Calculated properties

| crystal | symmetry | case | theory | remark | result |
|---|---|---|---|---|---|
| SrMoNiP2 | No. 119 | - | HSE06 | - | density of states within about 0.4 eV of the Fermi level 0.353 states/eV per atom |
| Pd5AuCu2 | I4/mmm | Pt substituting for Cu, 1 in 8 | r2SCAN | - | density of states within about 0.4 eV of the Fermi level 0.919 states/eV per atom |
| CdZnSSe | No. 160 | neutral Zn monovacancy (site 2 of 4), 48-atom cell | SOGGA | doubtful: the moment doesn't fit the electron count, so bands are partly filled on this k-mesh | net spin moment of the cell 0.761 μB; largest spin moment on one atom 0.178 μB |
| FeNi4Al | C2/m | (100) surface, 15.2 Å film | HSE06 | - | density of states within about 0.2 eV of the Fermi level 0.278 states/eV per atom; spin polarisation near the Fermi level -15.69 %; largest spin moment on one atom 3.409 μB |
| PuRu2Si2 | I4/mmm | (100) surface, 6.1 Å film | LDA | - | calculated band gap 0.00 eV |
| CdSn4Te5 | No. 79 | - | PET-OMAD-S (machine-learned potential) | - | lowest optical phonon at the zone centre (negative if imaginary) 20.72 cm⁻¹ |
| MgPtCuIn | No. 216 | Co-on-Cu substitution, 1 in 8 | MS-B86bl | doubtful: it includes the strain energy of another functional's geometry | substitution energy 0.20 eV |
| orthorhombic FeB4 | - | Al-on-B substitution (6-fold site), 1 in 32 | PET-OMat-S (machine-learned potential) | - | substitution energy 2.38 eV |
| TiCu2Al | No. 194 | Pt-on-Cu substitution, 1 in 16 | PET-OMat-S (machine-learned potential) | - | substitution energy -1.53 eV |
| ZnCuO2 | No. 123 | - | r2SCAN | doubtful: it includes the strain energy of another functional's geometry | energy of mixing from ZnO and CuO in the Fm-3m structure -0.481 meV/atom |
| CaCuO2 | No. 65 | - | AM05 | - | density of states within about 0.2 eV of the Fermi level 0.239 states/eV per atom |
| Nb6MnAl | No. 200 | - | LDA | - | density of states within about 0.4 eV of the Fermi level 0.794 states/eV per atom |
| ZnGeO3 ilmenite | - | Re-on-Zn substitution, 1 in 8 | r2SCAN | doubtful | largest spin moment on one atom 0.708 μB |
| InAl3P2As2 | R3m | - | HSE06 | - | volume 23.0 Å³/atom |
| InAl5 | No. 10 | - | r2SCAN+D3(BJ)-ATM | doubtful | density of states within about 0.4 eV of the Fermi level 0.337 states/eV per atom |
| W2MoAl3N6 | No. 156 | neutral Al monovacancy (site 2 of 3), 48-atom cell | PBEsol | doubtful | net spin moment of the cell 1.459 μB; largest spin moment on one atom 0.361 μB |
| VNi7 | Amm2 | - | r2SCAN | - | density of states within about 0.4 eV of the Fermi level 1.539 states/eV per atom |
| BaCu2Al3 | Cmcm | neutral Ba vacancy, 24-atom cell, from the pure elements | optPBE-vdW | doubtful: it includes the strain energy of another functional's geometry | formation energy 1.98 eV |
| PtPd2Al | No. 140 | (101) slab, 6.7 Å film | LDA | - | density of states within about 0.2 eV of the Fermi level 0.630 states/eV per atom |
| 2H-CuAlO2 | P63/mmc | Ag substituting for Al, 1 in 8 | r2SCAN | - | lattice constant a 2.901 Å; lattice constant c 11.33 Å; mean distance from the doped site to its 6 nearest neighbours 2.113 Å; change in volume per atom 4.257 % |
| AgZnPS4 | No. 82 | - | PET-OMat-S+D3(BJ) (machine-learned potential) | without LO-TO splitting | highest zone-center phonon 523 cm-1 |
| YRh2Sn | No. 194 | neutral Y monovacancy, 32-atom cell | r2SCAN+SOC | - | density of states within about 0.4 eV of the Fermi level 0.693 states/eV per atom |
| CuAlTiS4 | No. 74 | - | mTASK | - | density of states within about 0.4 eV of the Fermi level 0.090 states/eV per atom |
| MoPd3 | No. 166 | (11-20) slab, 4.1 Å film | HSE06 | - | calculated band gap 0.00 eV |